TASK run on ordered GaSe0.5S0.5 (Cm, #8) finished: calculated direct band gap = 2.881 eV
MACE-MPA-0+D3(BJ) (machine-learned potential) run on CaZn7O8 (P3m1, #156) (remark: without LO-TO splitting) finished: highest Γ-point phonon frequency = 522 cm-1
HSE06 run on TiFe2Zn (P4/mmm, #123), on the lattice of TiFe2Cd (remark: doubtful) finished: magnetic moment per atom = 1.06 Bohr magnetons per atom
r²SCAN run on ordered Cd0.5Mg0.5S (Cmc2_1, #36) finished: V/N = 22.4 Å^3/atom
r²SCAN run on Zr2CrRh (Cmmm, #65) finished: electronic density of states near the Fermi level (within about 0.2 eV) = 0.872 states/eV per atom, DOS spin polarization near E_F = -43.36 %, largest on-site spin moment = 2.071 μ_B
PBEsol run on Ca4Au2Se (P2_1/m, #11) finished: V/N = 28.5 Å^3/atom
HSE06 run on Pt2Ni3Pb4 (P3m1, #156), -0.75% biaxial strain in the (0001) plane finished: electronic density of states near the Fermi level (within about 0.2 eV) = 0.370 states/eV per atom, E_strain = 1.482 meV per atom, mean in-plane stress (negative in compression) = -1.679 GPa
HSEsol run on MgZnSn (P63/mmc) finished: electronic density of states near the Fermi level (within about 0.2 eV) = 0.364 states/eV per atom
r²SCAN run on W4ReMo3Sn4 (Amm2, #38) finished: first-shell Re bond distance (max.) = 3.182 angstrom
PBEsol run on AuAgCu6In4 (P3m1, #156) finished: power reflection coefficient at 589 nm = 68.68 %, index of refraction n for 589 nm light = 2.283, optical constant k at λ = 589 nm = 4.287, optical constant k at λ = 193 nm = 1.864
rVV10 run on C4H4FN3O (P2_1/c, #14) finished: average electron effective mass = 3.61 m₀
PBEsol run on Y2O2Te (I4/mmm, #139), +2% biaxial strain in the (110) plane finished: calculated direct band gap = 2.090 eV
HISS run on Cd3Be2STe4 (Cm, #8), +1.5% shear strain between [010] and [100] finished: calculated band gap E_g = 2.34 eV
PET-OMAD-S (machine-learned potential) run on Nb3Au2 (I4/mmm, #139), +3% uniaxial strain along [001] finished: E_strain = 8.083 meV per atom, σ_uniaxial (tensile > 0) = 4.810 GPa
PBEsol+U run on CdPbCu4O6 (Pmm2) finished: electronic density of states near the Fermi level (within about 0.4 eV) = 0.313 states/eV per atom
HSE06 run on ordered RbTe0.5Se0.5S2 (P1, #1), +2.4% uniaxial strain along [001], other dimensions held (remark: doubtful) finished: hole conductivity effective mass (directional harmonic mean) = 1.397 m₀
MACE-MPA-0 (machine-learned potential) run on PdNiSn (P-62m, #189) finished: E_form = -0.30 eV atom⁻¹
PBEsol run on CaSiCl6 (Fm-3m) finished: E_form = -1.46 eV atom⁻¹
HSE06 run on MnGe2 (I4/mcm, #140) (remark: doubtful: it includes the strain energy of another functional's geometry) finished: E_form = 0.30 eV atom⁻¹
WC run on CaSc2FeO6 (R-3) finished: calculated band gap E_g = 0.00 eV
r²SCAN+D3(BJ) run on AsSe2 (R-3m, #166) finished: V/N = 23.1 Å^3/atom
PBEsol run on LiAuSe (Cmcm, #63) finished: average electron effective mass = 0.34 m₀
PBEsol run on Hf3Rh (Pm-3n, #223) finished: crystallographic density D_x = 14.16 g/cm^3, ⟨d_NN⟩ = 2.734 angstrom, unit cell dimension a = 5.311 angstrom, mean Hf-site bond distance (CN = 14) = 3.086 angstrom
LDA run on Ir2GaB2 (I4/mmm, #139) (remark: doubtful: it includes the strain energy of another functional's geometry) finished: E_form = -0.29 eV atom⁻¹
PBEsol run on K2MnFeC6N6 (Fm-3m, #225) finished: V/N = 15.1 Å^3/atom
PBEsol run on Ba3Sr3Ir3Al2Ga (Cm, #8), +1.6% uniaxial strain along [010] finished: calculated band gap E_g = 0.00 eV
r²SCAN run on Cs2N3Br (P4/mbm, #127) finished: unit cell dimension a = 6.353 angstrom, unit-cell parameter c = 8.274 angstrom, crystallographic density D_x = 3.856 g/cm^3, ⟨d_NN⟩ = 2.304 angstrom
PBEsol+DMFT run on Mn2C (P6_3/mmc, #194) finished: maximum dynamically screened moment of a d shell in the paramagnetic state = 0.187 μ_B, maximum equal-time d-shell moment = 1.936 μ_B, quasiparticle mass enhancement 1/Z = 1.355
r²SCAN run on Zn2In3AlO8 (R-3m) finished: calculated band gap E_g = 2.29 eV
AM05 run on Cd3SnO (Pm-3m, #221) (remark: doubtful: it includes the strain energy of another functional's geometry) finished: E_form = -0.11 eV atom⁻¹
PBEsol run on ordered GeS0.5Se1.5, 2D form finished: E_form = -0.17 eV atom⁻¹
r²SCAN+rVV10 run on TiSnPtS6 (P3m1, #156), +0.8% biaxial strain in the (0001) plane finished: strain perpendicular to the (0001) plane = -0.780 %